compound	space group	case	functional	remark	average distance between the defect H atom and 2 neighboring In atoms [Å]
cubic indium monophosphide	F-43m	H_{i}-V_{P} pair, 0 charge state, C_2v configuration	PBEsol at r2SCAN's lattice	the cell may be too small; may depend on the cell's size and k-points	2.009